diamond cubic Si (Fd-3m, no. 227), (Se(Si)–Bi(Si)) defect complex, charge +1 by DFT (r2SCAN) (remark: such values missed their lab check; one k-point can split like atoms by about 0.3 eV; the frozen core may make Si's shifts 10 to 20% too large) -> initial-state E_B(defective) − E_B(pristine) for Si 2p, averaged over 3 atoms 2.7 Å from the defect center 1.06 eV, initial-state E_B(defective) − E_B(pristine) for Si 2p, averaged over 3 atoms 3.8 Å from the defect center 0.23 eV, initial-state E_B(defective) − E_B(pristine) for Si 2p, averaged over 5 atoms 3.9 Å from the defect center 0.42 eV, initial-state E_B(defective) − E_B(pristine) for Si 2p, averaged over 3 atoms 4.3 Å from the defect center 0.29 eV, initial-state E_B(defective) − E_B(pristine) for Si 2p, averaged over 3 atoms 4.8 Å from the defect center 0.28 eV
hydroxylated Y₂O₃(111) surface of the bixbyite phase, with 3.1 bridging OH per nm², reaction O-H* + O-Y(MeCp)2* → (O)2Y(MeCp)* + MeCpH (later ligand exchange; following O-H* + Y(MeCp)3 → O-Y(MeCp)2* + MeCpH; the grafted Y is bonded to one O and one OH of the surface), 1.94 nm² cell by r²SCAN+rVV10 (remark: this method missed its lab check on barriers) -> E_a,rev (from adsorbed products) 0.16 eV
electrode reaction [VOF₂(OH)(H₂O)]⁻ + H₂O + H⁺ + e⁻ ⇄ [VF₂(OH)₂(H₂O)₂]⁻ (aqueous) by ωB97M-V/C-PCM//B3LYP-D4 with no outer waters (remark: the same calculation in ωB97M-V/SMD missed its lab check) -> E°_red (vs. SHE) 0.10 V
Si₃H₈ on Si-terminated TaSi₂(10-12) with 7.9 preadsorbed CH₃O per nm², 1.53 nm² cell by rev-vdW-DF2 (remark: this method missed its lab check on clean surfaces; the surface itself rearranges; the layer rearranges into a lower form than its reference; an adsorbed state may be short-lived; it may split as it lands; the layer has a lower arrangement that the search missed; the search may have missed a lower arrangement of the layer; may include a further rebuilding of the surface; the clean surface was searched harder than the layer; it binds differently on the clean surface) -> adsorption energy difference from the bare surface (positive if weaker) 0.77 eV
ZrF₄(s) (C2/c), etch reaction ZrF4(s) + 2 CF3COOH(g) → ZrF2(CF3COO)2(g) + 2 HF(g) by ωB97M-V//r²SCAN+rVV10 (remark: only r2SCAN+rVV10 has a lab check's verdict) -> net reaction energy per atom removed 3.03 eV
CCHCH₂CHCCHCHCO adsorbate on Pt(111) by rev-vdW-DF2 -> nearest surface Pt distance from adsorbate C 1.96 Å, longest C-C bond length in the adsorbate 1.53 Å, carbon–oxygen bond length in the adsorbate 1.20 Å
hydroxylated (101) face of α-cristobalite SiO₂ with 4.9 OH nm⁻² present as single silanols, band of the Ru-C stretch of CH bonded to two C and Ru (one mode per cell) at the reacting site before the step O-Ru(C5H5)* + HCOOH → O-Ru(O2CH)* + CpH (earlier: RuCp2 binds at O-H and loses Cp as CpH), 1.6 nm² cell by DFT (PBEsol) -> ⟨d⟩ of the stretching bonds 2.075 Å
N replacing O near the interface of an amorphous Al₂O₃ layer on amorphous InGaZnO₄, 0.6 Å into the amorphous InGaZnO4 from interface 2, at a site bonded to 1 Al + 1 Ga + 1 In by TASK (remark: one site in one model; a metastable level in HSE06; includes a wider rearrangement of the stack; not converged with the cell's size; an unsure charge correction; the same calculation in HSE06 missed its lab check) -> E(+3/+2) − E_V, with E_V of amorphous InGaZnO₄ 1.10 eV
NiSi2 (Fm-3m), O migration by the interstitial mechanism, under 1 bar of O2, as if the solution stayed dilute and no compound formed by r²SCAN+rVV10 + harmonic transition-state theory on rescaled r²SCAN geometries and vibrations (remark: not checked against measurements; beyond the dilute limit, so only a formal value) -> log₁₀ of the permeability Φ (atoms m⁻¹ s⁻¹) at 100 °C 20.0, log₁₀ of the permeability Φ (atoms m⁻¹ s⁻¹) at 400 °C 19.2, log₁₀ of the permeability Φ (atoms m⁻¹ s⁻¹) at 800 °C 18.9
amorphous In-Zn oxide (In:Zn = 2:1), In atom (bonded to 5 O; 3.40 Å from the defect) at an O vacancy (charge +2; the missing O was bonded to 3 In; nearest metals In at 2.0 Å, In at 2.0 Å, In at 2.2 Å, In at 3.4 Å and In at 3.4 Å) by DFT (r2SCAN) (remark: such values missed their lab check, which had only other elements; a learned potential made the glass) -> ¹¹⁵In quadrupolar coupling constant C_Q 148 MHz, quadrupolar asymmetry parameter η_Q 0.76
rutile TiO2 with 1 Zn for Ti and 2 interstitial H in 16 formula units, lowest arrangement found, stress-free, space group P-1, the ideal rutile cell's axes a ≤ b by r²SCAN+rVV10 (remark: not checked against measurements; the rutile cell can't hold a distortion that may lower it; functionals disagree on whether it's polar; undoped rutile TiO2 comes out much too soft; includes local shifts around the defects) -> P_ion (formal charges) 0.0 μC/cm2
shorted metal-ferroelectric-metal structure of Pca2_1 ZrO₂(001) with Mo(110) as top and bottom electrodes, 8 cation planes thick, bcc Mo strained to fit the film, abrupt single-domain model, polarization counted from cubic fluorite, with 1/2 O added for each outermost cation at its top interface by RPBE on r²SCAN+rVV10 geometries (remark: not checked against measurements; such voltages were far off in lab checks, mostly with the wrong sign) -> built-in bias V_bi (TE minus BE electron barrier, D = 0) -0.11 V
a C dangling bond (backed by three C) near the interface of SiO2 on diamond(111), 0.7 Å into the diamond from interface 1, total charge +1, reaction: C-H + H on an anion → bare C + H2 by r²SCAN + transition-state theory with a kT/h prefactor (remark: one path at one site in one model; not checked against measurements) -> common logarithm of the forward rate coefficient in s⁻¹, with zero-point correction, at 125 °C -22.5, common logarithm of the forward rate coefficient in s⁻¹, with zero-point correction, at 400 °C -7.8, log10(k_rev/s⁻¹) with zero-point energy correction at 125 °C 8.2, log10(k_rev/s⁻¹) with zero-point energy correction at 400 °C 10.3
Ta(NtBu)(NEt2)3 adsorbed on bare TiN(111), ending in Ti, coverage 0.68 per nm², intact by r²SCAN+rVV10 (remark: the slab's magnetism is unchecked; the slab's magnetism is probably much exaggerated; at best metastable, as a reacted form is lower in r2SCAN+rVV10) -> minimum Ta-Ti distance between adsorbate Ta and surface Ti 2.89 Å, minimum C-Ti distance between adsorbate C and surface Ti 2.48 Å, minimum N-Ti distance between adsorbate N and surface Ti 2.18 Å, minimum H-Ti distance between adsorbate H and surface Ti 2.07 Å, largest-magnitude change in Ta-N bond length on adsorption (signed) 0.239 Å, largest-magnitude change in C-H bond length on adsorption (signed) 0.065 Å
an O vacancy near the interface of GeO2 on Ge(001), 0.6 Å into the amorphous GeO2 from interface 1, total charge 0, reaction: among the atoms of Ge-Ge + NH3, a step that breaks N-H and forms Ge-H by HISS (remark: one path at one site in one model; a more direct path may be much lower; an end point may not be fully relaxed; not checked against measurements) -> backward barrier 0.48 eV
excess chlorine atom in a-Ta₄N, in one cell, at the highest saddle of the easiest endless path, with nearby atoms Ta 2.47, Ta 2.47, Ta 2.49, Ta 2.51, Ta 2.62, Ta 2.98 Å away, without zero-point energy by DFT (r2SCAN) (remark: not checked against measurements; for H in metallic glasses such barriers are mostly above the measured ones; a learned potential made the glass) -> permeation activation energy E_P per atom with respect to Cl₂ gas 2.29 eV
added Ni atom in a-Si₄O₅N₂, mean over cells' lowest sites by DFT (r2SCAN) (remark: not checked against measurements; a learned potential made the glass) -> (+2/+1) level relative to the valence band maximum 0.58 eV, (+1/0) level relative to the valence band maximum 1.78 eV, (0/−1) level relative to the valence band maximum 2.61 eV
CH₂CHNH₂ adsorbed on the Co/Si-terminated CoSi₂(110) surface by r²SCAN+rVV10//rev-vdW-DF2 (remark: the same calculation in rev-vdW-DF2 missed its lab check on binding energies) -> harmonic free energy of adsorption at 10 Pa and 200 °C -0.38 eV, harmonic free energy of adsorption at 10 Pa and 300 °C -0.09 eV, harmonic free energy of adsorption at 10 Pa and 400 °C 0.20 eV
RuO2 (P42/mnm), rutile-type structure, in shear on (001) along [010], other stresses relaxed by DFT (r2SCAN) -> ε_⊥ (normal to the slip plane) at shear strain γ = 35.9% -1.8 %, ε_⊥ (normal to the slip plane) at shear strain γ = 36.8% -2.5 %, ε_⊥ (normal to the slip plane) at shear strain γ = 38.5% -4.2 %
gas-phase dissociative ionization e⁻ + CoCp(vtms) → CoCp⁺ + SiMe3(vinyl) + 2 e⁻, vtms: vinyltrimethylsilane by ωB97M-V//ωB97X-D3(BJ) (remark: not checked against measurements) -> thermochemical onset at 0 K 8.60 eV
Al(CH₃)₃* on Al/Sc-terminated Al₃Sc(111) precovered with 4.3 N(CH₃)₂/nm², 1.16 nm² cell by r²SCAN+rVV10//rev-vdW-DF2 (remark: the same calculation in rev-vdW-DF2 missed its lab check on clean surfaces; the surface itself rearranges; it binds differently on the clean surface) -> adsorption energy difference from the bare surface (positive if weaker) 0.23 eV
amorphous GaZnO_x (Ga/Zn = 5/1), Ga atom (bonded to 4 O at 1.83 to 1.85 Å) (the lower in coupling of 2 such), defect-free, quenched sample 6 by DFT (r2SCAN) (remark: such values missed their lab check; a learned potential made the glass; the sign means little, as η is near 1) -> ⁷¹Ga quadrupolar coupling constant C_Q -12.8 MHz, quadrupolar asymmetry parameter η_Q 1
organosilicate glass (SiCOH) with one methyl group to three Si (modelled as Si30C10O55H30), reaction Si-O + HBr → Si-Br + H-O of one molecule with one Si-O bond, at one 1.62 Å bond picked for a low transition state, with the attacked Si bonded to 4 O, and the leaving O to 2 Si at an angle of 122° to the bond by PBE0-D3(BJ) on r²SCAN+rVV10 geometries (remark: the glass is a bond-switching model; the attacked bond doesn't fully break) -> calculated E_g (Γ point, TS) 6.47 eV, calculated E_g(Γ) of the product cell 7.40 eV
perovskite BaTiO₃:Zn,Ta (1 Zn_Ti + 2 Ta_Ti per 8 f.u.), lowest arrangement found, stress-free, space group Cm, pseudocubic axes a ≤ b ≤ c by PBEsol on r²SCAN+rVV10 geometries (remark: not checked against measurements) -> mean Born dynamical charge of barium in the a direction 2.80 e, bb component of the Born effective charge tensor averaged over Ba sites 2.82 e, mean cc component of the Born effective charge tensor of Ba 2.82 e, mean Born dynamical charge of zinc in the a direction 3.06 e, bb component of the Born effective charge tensor averaged over Zn sites 2.93 e, mean cc component of the Born effective charge tensor of Zn 2.93 e
clean (10-10)-oriented GaN surface, surface Ga atom (bonded to 3 N, and to F of the adsorbate; 0.1 Å below the adsorbate-free surface's top heavy atom; Ga-N 1.89 to 1.94 Å, Ga-adsorbate F 1.92 Å) beside intact adsorbed SiF4, coverage 1.01 per nm² by PBEsol ΔSCF on r²SCAN+rVV10 geometries (remark: its lab check passed, but had no case like this; partly dissociated, with a bond stretched by over 18%) -> XPS chemical shift of Ga 2p3/2 from the substrate component 1.05 eV
polar Pca2₁ phase of HfO₂ with 6.25 cat.% Sc and compensating vacancies on 1.56% of O sites, (111) film at -3% biaxial strain, one quasi-random Hf30Sc2O63 cell, lowest unconstrained path found for polarization reversal in 32 formula units by r²SCAN+rVV10 -> V‡ per cation site 32.42 Å³, calculated energy band gap (at the transition state) 4.3 eV
c-In₂O₃, (Zn(In)–F(O)) defect complex, in its lowest form at each charge by DD-r²SCAN (remark: not checked against measurements) -> lowest eigenvalue of the elastic dipole tensor in charge state 0 (positive for lattice expansion) -4.7 eV, median of the three elastic dipole tensor eigenvalues for the defect with charge 0 (positive when the crystal tends to expand) -2.0 eV, largest eigenvalue of the defect force-dipole tensor at charge 0 (positive when the defect expands the lattice) -1.7 eV
ferroelectric LiTaO₃, Pd(Ta), with the pure elements as reservoirs by r²SCAN with HSE06 band edges (remark: not checked against measurements) -> defect formation energy with E_F halfway between the VBM and CBM 10.12 eV, most stable charge state with the Fermi level at midgap -1 e
a Ga dangling bond (backed by three N) with Ge in place of the Ga near the interface of Si3N4 on the polar faces of GaN, 0.6 Å into the GaN from interface 1, the Ga face, (0001), of GaN against Si3N4 by hybrid DFT (HSE06) (remark: one site in one model; a hybrid's energy for a metal is a doubtful reference; not checked against measurements) -> passivation reaction energy (negative if exothermic) exchanging atoms with Ge and α-Ga (Fermi level at mid-gap of GaN) 0.98 eV
galena (PbS) (Fm-3m, no. 225), Mgᵢ, with the pure elements as reservoirs by r²SCAN+rVV10 with HSE06 band edges (remark: a lower state may be missing; not checked against measurements) -> defect formation energy with E_F halfway between the VBM and CBM -0.55 eV, most stable charge state with the Fermi level at midgap 2 e
Al(iPr-amd)Cl2 adsorbed on Al/Cu-terminated η2-CuAl(001) (axes b < c < a), iPr-amd: N,N'-diisopropylacetamidinate by detailed balance with unit sticking on optB88-vdW//rev-vdW-DF2 (remark: the same calculation in rev-vdW-DF2 missed its lab check on binding energies) -> common logarithm of the desorption rate coefficient k_des in s⁻¹ at 200 °C 0.5, common logarithm of the desorption rate coefficient k_des in s⁻¹ at 300 °C 3.8, common logarithm of the desorption rate coefficient k_des in s⁻¹ at 400 °C 6.0
rhombohedral perovskite LaAlO₃, Sb(Al), charge 0, atom: O with 1 Al at 1.88 Å, 1 Sb at 2.08 Å and 4 La at 2.50 to 3.02 Å, 2.1 Å from the defect by DFT (r2SCAN) -> net Bader charge on O in the ground state -1.46 e, O Bader charge variation ΔQ with respect to the perfect lattice 0.09 e